Simulation summary

[r²SCAN+U] BaLa3Ti4O12 [P1, triclinic]: shear modulus μ = 76.8 GPa, modulus of elasticity in tension = 200 GPa, Poisson's ratio (μ) = 0.30, D_calc = 6.14 g cm⁻³, bulk modulus B = 164 GPa, universal elastic anisotropy index = 0.13
[r²SCAN] Zr2TiAl [P4/mmm, tetragonal]: shear modulus μ = 46.8 GPa, modulus of elasticity in tension = 120 GPa, Poisson's ratio (μ) = 0.29, D_calc = 5.43 g cm⁻³, bulk modulus B = 92.7 GPa, universal elastic anisotropy index = 2.3
[r²SCAN] Ba3Sc2MoO9 [P-3m1]: shear modulus μ = 88.8 GPa, modulus of elasticity in tension = 220 GPa, Poisson's ratio (μ) = 0.24, D_calc = 5.88 g cm⁻³, bulk modulus B = 141 GPa, universal elastic anisotropy index = 0.01
[r²SCAN] Mg2ZnF6 [P-3m1, trigonal]: shear modulus μ = 40.6 GPa, modulus of elasticity in tension = 104 GPa, Poisson's ratio (μ) = 0.28, D_calc = 3.75 g cm⁻³, bulk modulus B = 73.4 GPa, universal elastic anisotropy index = 0.58
[r²SCAN] Nb2V3Fe [P63/mmc, hexagonal]: shear modulus μ = 77.0 GPa, modulus of elasticity in tension = 203 GPa, Poisson's ratio (μ) = 0.32, D_calc = 7.46 g cm⁻³, bulk modulus B = 189 GPa, universal elastic anisotropy index = 0.09
[r²SCAN] ScAlF6 [R-3]: shear modulus μ = 38.6 GPa, modulus of elasticity in tension = 71.7 GPa, Poisson's ratio (μ) = -0.07, D_calc = 2.96 g cm⁻³, bulk modulus B = 15.4 GPa, universal elastic anisotropy index = 3.5
[r²SCAN] Cr5Si3 [I4/mcm, tetragonal]: shear modulus μ = 124 GPa, modulus of elasticity in tension = 287 GPa, Poisson's ratio (μ) = 0.16, D_calc = 5.86 g cm⁻³, bulk modulus B = 139 GPa, universal elastic anisotropy index = 0.04 [measured: density 5.9 g/cm³ (tetragonal, from X-rays)]
[r²SCAN] Ba4InGe3 [Pmm2, orthorhombic]: shear modulus μ = 18.9 GPa, modulus of elasticity in tension = 47.0 GPa, Poisson's ratio (μ) = 0.24, D_calc = 5.19 g cm⁻³, bulk modulus B = 30.0 GPa, universal elastic anisotropy index = 0.64
[r²SCAN] Y8NSe4S3 [R-3m, rhombohedral]: shear modulus μ = 55.9 GPa, modulus of elasticity in tension = 139 GPa, Poisson's ratio (μ) = 0.25, D_calc = 5.43 g cm⁻³, bulk modulus B = 92.0 GPa, universal elastic anisotropy index = 0.82
[r²SCAN] CaGeSiO5 [C2/c, monoclinic]: shear modulus μ = 68.4 GPa, modulus of elasticity in tension = 179 GPa, Poisson's ratio (μ) = 0.31, D_calc = 4.24 g cm⁻³, bulk modulus B = 151 GPa, universal elastic anisotropy index = 3.7
[r²SCAN] TbFe2Ge2 [I4/mmm]: shear modulus μ = 58.1 GPa, modulus of elasticity in tension = 149 GPa, Poisson's ratio (μ) = 0.28, D_calc = 8.26 g cm⁻³, bulk modulus B = 114 GPa, universal elastic anisotropy index = 0.32
[r²SCAN] SrLaAu2Ge2 [Imm2, orthorhombic]: shear modulus μ = 30.9 GPa, modulus of elasticity in tension = 80.9 GPa, Poisson's ratio (μ) = 0.31, D_calc = 8.62 g cm⁻³, bulk modulus B = 64.8 GPa, universal elastic anisotropy index = 0.96
[r²SCAN] Ba12Zn6Al [Im-3, cubic]: shear modulus μ = 7.4 GPa, modulus of elasticity in tension = 18.8 GPa, Poisson's ratio (μ) = 0.28, D_calc = 4.26 g cm⁻³, bulk modulus B = 14.0 GPa, universal elastic anisotropy index = 0.00
[r²SCAN+rVV10] MgAl2TeSe3 [P1, triclinic]: shear modulus μ = 19.9 GPa, modulus of elasticity in tension = 50.9 GPa, Poisson's ratio (μ) = 0.28, D_calc = 3.90 g cm⁻³, bulk modulus B = 37.6 GPa, universal elastic anisotropy index = 1.4
[r²SCAN+rVV10] C8H5KO4 [Pca21, orthorhombic]: shear modulus μ = 6.3 GPa, modulus of elasticity in tension = 16.6 GPa, Poisson's ratio (μ) = 0.32, D_calc = 1.73 g cm⁻³, bulk modulus B = 15.3 GPa, universal elastic anisotropy index = 0.84
[r²SCAN+rVV10] C3H7NS [P212121, orthorhombic]: shear modulus μ = 4.3 GPa, modulus of elasticity in tension = 11.3 GPa, Poisson's ratio (μ) = 0.33, D_calc = 1.29 g cm⁻³, bulk modulus B = 10.8 GPa, universal elastic anisotropy index = 3.7